Computed values

## silicon-I, Ni_Si, charge -2, spin 1, about C3v symmetry, nucleus: Si with 1 Ni at 2.26 Å and 3 Si at 2.33 to 2.34 Å, 2.26 Å from the atom with the most spin
r2SCAN on HSE06 geometries results
net spin within the atom's Voronoi cell: 0.017 electrons

## 4H-silicon carbide, Cl_C, 4H polytype, charge +2, spin 1/2, on the hexagonal site of C, about Cs symmetry, nucleus: C with 4 Si at 1.83 to 1.91 Å, 1.83 Å from the atom with the most spin
r2SCAN on HSE06 geometries results
net spin within the atom's Voronoi cell: 0.027 electrons